DFT results

At the Boltzmann equation in r2SCAN+rVV10 level, MgHg2ZnS4 in I-4 shows a relative coherence contribution to the lattice thermal conductivity at 300 K (dispersion-corrected r2SCAN) of 13.32 %, a ratio of maximum to minimum directional lattice thermal conductivity at 300 K from the Boltzmann transport equation with the r2SCAN functional of 1.06, a worst-direction phonon thermal conductivity k_ph at 300 K (Boltzmann transport, r2SCAN) of 0.82 W m-1 K-1, a mean phonon Γ/ω (r2SCAN+vdW, 300 K) of 3.3 % and a lattice thermal conductivity (κ_xx + κ_yy + κ_zz)/3 at 300 K (r2SCAN, BTE) of 0.85 W m-1 K-1.
According to Boltzmann equation in r2SCAN+rVV10, Ba8P5Br in I-4 has a relative coherence contribution to the lattice thermal conductivity at 300 K (dispersion-corrected r2SCAN) of 13.75 %, a ratio of maximum to minimum directional lattice thermal conductivity at 300 K from the Boltzmann transport equation with the r2SCAN functional of 1.03, a worst-direction phonon thermal conductivity k_ph at 300 K (Boltzmann transport, r2SCAN) of 1.20 W m-1 K-1, a mean phonon Γ/ω (r2SCAN+vdW, 300 K) of 2.9 % and a lattice thermal conductivity (κ_xx + κ_yy + κ_zz)/3 at 300 K (r2SCAN, BTE) of 1.21 W m-1 K-1.
At the Boltzmann equation in r2SCAN+rVV10 level, Al2S3 in R-3c shows a relative coherence contribution to the lattice thermal conductivity at 300 K (dispersion-corrected r2SCAN) of 4.21 %, a ratio of maximum to minimum directional lattice thermal conductivity at 300 K from the Boltzmann transport equation with the r2SCAN functional of 1.37, a worst-direction phonon thermal conductivity k_ph at 300 K (Boltzmann transport, r2SCAN) of 9.95 W m-1 K-1, a mean phonon Γ/ω (r2SCAN+vdW, 300 K) of 1.1 % and a lattice thermal conductivity (κ_xx + κ_yy + κ_zz)/3 at 300 K (r2SCAN, BTE) of 11.19 W m-1 K-1.
According to Boltzmann equation in r2SCAN+rVV10, wurtzite CdTe has a relative coherence contribution to the lattice thermal conductivity at 300 K (dispersion-corrected r2SCAN) of 1.44 %, a ratio of maximum to minimum directional lattice thermal conductivity at 300 K from the Boltzmann transport equation with the r2SCAN functional of 1.06, a worst-direction phonon thermal conductivity k_ph at 300 K (Boltzmann transport, r2SCAN) of 3.86 W m-1 K-1, a mean phonon Γ/ω (r2SCAN+vdW, 300 K) of 3.0 % and a lattice thermal conductivity (κ_xx + κ_yy + κ_zz)/3 at 300 K (r2SCAN, BTE) of 3.94 W m-1 K-1. In experiments on CdTe (sphalerite, F-43m), the thermal conductivity is 5.85 W/(m K) (300 K).
At the Boltzmann equation in r2SCAN+rVV10 level, Sc3InS6 in R3 shows a relative coherence contribution to the lattice thermal conductivity at 300 K (dispersion-corrected r2SCAN) of 9.18 %, a ratio of maximum to minimum directional lattice thermal conductivity at 300 K from the Boltzmann transport equation with the r2SCAN functional of 1.16, a worst-direction phonon thermal conductivity k_ph at 300 K (Boltzmann transport, r2SCAN) of 2.94 W m-1 K-1, a mean phonon Γ/ω (r2SCAN+vdW, 300 K) of 2.2 % and a lattice thermal conductivity (κ_xx + κ_yy + κ_zz)/3 at 300 K (r2SCAN, BTE) of 3.10 W m-1 K-1.
According to Boltzmann equation in r2SCAN+rVV10, Sr2ZnAsN in P2_1/m has a relative coherence contribution to the lattice thermal conductivity at 300 K (dispersion-corrected r2SCAN) of 2.87 %, a ratio of maximum to minimum directional lattice thermal conductivity at 300 K from the Boltzmann transport equation with the r2SCAN functional of 2.05, a worst-direction phonon thermal conductivity k_ph at 300 K (Boltzmann transport, r2SCAN) of 2.78 W m-1 K-1, a mean phonon Γ/ω (r2SCAN+vdW, 300 K) of 1.5 % and a lattice thermal conductivity (κ_xx + κ_yy + κ_zz)/3 at 300 K (r2SCAN, BTE) of 4.12 W m-1 K-1.
According to Boltzmann equation in r2SCAN+rVV10, Ba3SbBO3 in P6_3/mmc has a relative coherence contribution to the lattice thermal conductivity at 300 K (dispersion-corrected r2SCAN) of 6.09 %, a ratio of maximum to minimum directional lattice thermal conductivity at 300 K from the Boltzmann transport equation with the r2SCAN functional of 1.15, a worst-direction phonon thermal conductivity k_ph at 300 K (Boltzmann transport, r2SCAN) of 1.89 W m-1 K-1, a mean phonon Γ/ω (r2SCAN+vdW, 300 K) of 3.0 % and a lattice thermal conductivity (κ_xx + κ_yy + κ_zz)/3 at 300 K (r2SCAN, BTE) of 2.07 W m-1 K-1.
At the Boltzmann equation in r2SCAN+rVV10 level, InGaAlSb3 in Imm2 shows a relative coherence contribution to the lattice thermal conductivity at 300 K (dispersion-corrected r2SCAN) of 0.27 %, a ratio of maximum to minimum directional lattice thermal conductivity at 300 K from the Boltzmann transport equation with the r2SCAN functional of 1.65, a worst-direction phonon thermal conductivity k_ph at 300 K (Boltzmann transport, r2SCAN) of 10.39 W m-1 K-1, a mean phonon Γ/ω (r2SCAN+vdW, 300 K) of 0.6 % and a lattice thermal conductivity (κ_xx + κ_yy + κ_zz)/3 at 300 K (r2SCAN, BTE) of 14.76 W m-1 K-1.
According to Boltzmann equation in r2SCAN+rVV10, Gd2Ni2Cl in P-6m2 has a relative coherence contribution to the lattice thermal conductivity at 300 K (dispersion-corrected r2SCAN) of 6.66 % and a mean phonon Γ/ω (r2SCAN+vdW, 300 K) of 4.3 %.
According to Boltzmann equation in r2SCAN+rVV10, HgZnSeS in R3m has a relative coherence contribution to the lattice thermal conductivity at 300 K (dispersion-corrected r2SCAN) of 5.10 %, a ratio of maximum to minimum directional lattice thermal conductivity at 300 K from the Boltzmann transport equation with the r2SCAN functional of 2.33, a worst-direction phonon thermal conductivity k_ph at 300 K (Boltzmann transport, r2SCAN) of 0.87 W m-1 K-1, a mean phonon Γ/ω (r2SCAN+vdW, 300 K) of 5.3 % and a lattice thermal conductivity (κ_xx + κ_yy + κ_zz)/3 at 300 K (r2SCAN, BTE) of 1.63 W m-1 K-1.
At the Boltzmann equation in r2SCAN+rVV10 level, Ag2ZnSiTe4 in I-42m shows a relative coherence contribution to the lattice thermal conductivity at 300 K (dispersion-corrected r2SCAN) of 8.69 %, a ratio of maximum to minimum directional lattice thermal conductivity at 300 K from the Boltzmann transport equation with the r2SCAN functional of 1.50, a worst-direction phonon thermal conductivity k_ph at 300 K (Boltzmann transport, r2SCAN) of 0.92 W m-1 K-1, a mean phonon Γ/ω (r2SCAN+vdW, 300 K) of 4.0 % and a lattice thermal conductivity (κ_xx + κ_yy + κ_zz)/3 at 300 K (r2SCAN, BTE) of 1.23 W m-1 K-1.
According to Boltzmann equation in r2SCAN+rVV10, BaCu2GeS4 in P3121 has a relative coherence contribution to the lattice thermal conductivity at 300 K (dispersion-corrected r2SCAN) of 8.97 %, a ratio of maximum to minimum directional lattice thermal conductivity at 300 K from the Boltzmann transport equation with the r2SCAN functional of 1.02, a worst-direction phonon thermal conductivity k_ph at 300 K (Boltzmann transport, r2SCAN) of 2.13 W m-1 K-1, a mean phonon Γ/ω (r2SCAN+vdW, 300 K) of 3.9 % and a lattice thermal conductivity (κ_xx + κ_yy + κ_zz)/3 at 300 K (r2SCAN, BTE) of 2.17 W m-1 K-1.
According to Boltzmann equation in r2SCAN+rVV10, HgCd4Te5 in R3m has a relative coherence contribution to the lattice thermal conductivity at 300 K (dispersion-corrected r2SCAN) of 8.47 %, a ratio of maximum to minimum directional lattice thermal conductivity at 300 K from the Boltzmann transport equation with the r2SCAN functional of 1.48, a worst-direction phonon thermal conductivity k_ph at 300 K (Boltzmann transport, r2SCAN) of 0.99 W m-1 K-1, a mean phonon Γ/ω (r2SCAN+vdW, 300 K) of 4.7 % and a lattice thermal conductivity (κ_xx + κ_yy + κ_zz)/3 at 300 K (r2SCAN, BTE) of 1.30 W m-1 K-1.
At the Boltzmann equation in r2SCAN+rVV10 level, Cd2ZnTe2Se in Cmc21 shows a relative coherence contribution to the lattice thermal conductivity at 300 K (dispersion-corrected r2SCAN) of 2.98 %, a ratio of maximum to minimum directional lattice thermal conductivity at 300 K from the Boltzmann transport equation with the r2SCAN functional of 1.14, a worst-direction phonon thermal conductivity k_ph at 300 K (Boltzmann transport, r2SCAN) of 3.29 W m-1 K-1, a mean phonon Γ/ω (r2SCAN+vdW, 300 K) of 2.1 % and a lattice thermal conductivity (κ_xx + κ_yy + κ_zz)/3 at 300 K (r2SCAN, BTE) of 3.51 W m-1 K-1.
At the Boltzmann equation in r2SCAN+rVV10 level, BiScO4 in P2/c shows a relative coherence contribution to the lattice thermal conductivity at 300 K (dispersion-corrected r2SCAN) of 2.48 %, a ratio of maximum to minimum directional lattice thermal conductivity at 300 K from the Boltzmann transport equation with the r2SCAN functional of 1.23, a worst-direction phonon thermal conductivity k_ph at 300 K (Boltzmann transport, r2SCAN) of 10.23 W m-1 K-1, a mean phonon Γ/ω (r2SCAN+vdW, 300 K) of 1.2 % and a lattice thermal conductivity (κ_xx + κ_yy + κ_zz)/3 at 300 K (r2SCAN, BTE) of 11.55 W m-1 K-1.
At the Boltzmann equation in r2SCAN+rVV10 level, Mn3FeS6 in R-3 shows a relative coherence contribution to the lattice thermal conductivity at 300 K (dispersion-corrected r2SCAN) of 15.26 % and a mean phonon Γ/ω (r2SCAN+vdW, 300 K) of 4.4 %.
At the Boltzmann equation in r2SCAN+rVV10 level, AgAl3As2Te2 in P-4m2 shows a relative coherence contribution to the lattice thermal conductivity at 300 K (dispersion-corrected r2SCAN) of 3.30 % and a mean phonon Γ/ω (r2SCAN+vdW, 300 K) of 2.0 %.
At the Boltzmann equation in r2SCAN+rVV10 level, AgIn3As2Te2 in P-4m2 shows a relative coherence contribution to the lattice thermal conductivity at 300 K (dispersion-corrected r2SCAN) of 3.74 % and a mean phonon Γ/ω (r2SCAN+vdW, 300 K) of 3.5 %.
At the Boltzmann equation in r2SCAN+rVV10 level, AgGa3As2Se2 in P-4m2 shows a relative coherence contribution to the lattice thermal conductivity at 300 K (dispersion-corrected r2SCAN) of 5.38 %, a ratio of maximum to minimum directional lattice thermal conductivity at 300 K from the Boltzmann transport equation with the r2SCAN functional of 3.53, a worst-direction phonon thermal conductivity k_ph at 300 K (Boltzmann transport, r2SCAN) of 0.85 W m-1 K-1, a mean phonon Γ/ω (r2SCAN+vdW, 300 K) of 3.0 % and a lattice thermal conductivity (κ_xx + κ_yy + κ_zz)/3 at 300 K (r2SCAN, BTE) of 2.29 W m-1 K-1.
At the Boltzmann equation in r2SCAN+rVV10 level, GaAlSb2 in R3m shows a relative coherence contribution to the lattice thermal conductivity at 300 K (dispersion-corrected r2SCAN) of 0.13 %, a ratio of maximum to minimum directional lattice thermal conductivity at 300 K from the Boltzmann transport equation with the r2SCAN functional of 1.08, a worst-direction phonon thermal conductivity k_ph at 300 K (Boltzmann transport, r2SCAN) of 38.12 W m-1 K-1, a mean phonon Γ/ω (r2SCAN+vdW, 300 K) of 0.4 % and a lattice thermal conductivity (κ_xx + κ_yy + κ_zz)/3 at 300 K (r2SCAN, BTE) of 40.16 W m-1 K-1.
According to Boltzmann equation in r2SCAN+rVV10, Sr2TeCl2 in P-3m1 has a relative coherence contribution to the lattice thermal conductivity at 300 K (dispersion-corrected r2SCAN) of 4.00 %, a ratio of maximum to minimum directional lattice thermal conductivity at 300 K from the Boltzmann transport equation with the r2SCAN functional of 1.13, a worst-direction phonon thermal conductivity k_ph at 300 K (Boltzmann transport, r2SCAN) of 2.77 W m-1 K-1, a mean phonon Γ/ω (r2SCAN+vdW, 300 K) of 2.2 % and a lattice thermal conductivity (κ_xx + κ_yy + κ_zz)/3 at 300 K (r2SCAN, BTE) of 2.89 W m-1 K-1.
At the Boltzmann equation in r2SCAN+rVV10 level, Cu2HgSiTe2Se2 in C2 shows a relative coherence contribution to the lattice thermal conductivity at 300 K (dispersion-corrected r2SCAN) of 5.56 %, a ratio of maximum to minimum directional lattice thermal conductivity at 300 K from the Boltzmann transport equation with the r2SCAN functional of 1.45, a worst-direction phonon thermal conductivity k_ph at 300 K (Boltzmann transport, r2SCAN) of 1.20 W m-1 K-1, a mean phonon Γ/ω (r2SCAN+vdW, 300 K) of 3.2 % and a lattice thermal conductivity (κ_xx + κ_yy + κ_zz)/3 at 300 K (r2SCAN, BTE) of 1.55 W m-1 K-1.
According to Boltzmann equation in r2SCAN+rVV10, Ba2ThS4 in Pbam has a relative coherence contribution to the lattice thermal conductivity at 300 K (dispersion-corrected r2SCAN) of 2.86 %, a ratio of maximum to minimum directional lattice thermal conductivity at 300 K from the Boltzmann transport equation with the r2SCAN functional of 1.84, a worst-direction phonon thermal conductivity k_ph at 300 K (Boltzmann transport, r2SCAN) of 2.72 W m-1 K-1, a mean phonon Γ/ω (r2SCAN+vdW, 300 K) of 1.5 % and a lattice thermal conductivity (κ_xx + κ_yy + κ_zz)/3 at 300 K (r2SCAN, BTE) of 3.55 W m-1 K-1.
At the Boltzmann equation in r2SCAN+rVV10 level, GaSn2Sb in I-42d shows a relative coherence contribution to the lattice thermal conductivity at 300 K (dispersion-corrected r2SCAN) of 1.23 % and a mean phonon Γ/ω (r2SCAN+vdW, 300 K) of 0.9 %.